crystal; method; remark; activation barrier from reactants adsorbed at infinite separation [eV]
reaction MoCp2Cl2* + Al(CH3)3* → MoCp2Cl* + Al(CH3)3Cl* on Mo(110); rev-vdW-DF2; "this method missed its lab check; the barrier may be far too high, as the path may not begin at the reactant's lowest pose; DFT didn't follow the whole path"; 1.04
the reaction cyclo[C(CH2CH3)CH(O)CHCHCHCH]* + O* → cyclo[C(CH2CH2)CH(O)CHCHCHCH]* + OH* on Ru(10-11); RPBE//rev-vdW-DF2; -; 1.77